Computed values

Calculations on rhombohedral Cs$_3$Ho$_2$Cl$_9$(01$\bar{1}$2) surface [R$\bar{3}$c] with r²SCAN+rVV10 yield an adsorption energy of CO by the try's functional of -0.20 eV. With r²SCAN, we obtain for cubic Cs$_2$NaTbCl$_6$(110) surface [Fm$\bar{3}$m] an adsorption energy of CO by the try's functional of -0.19 eV.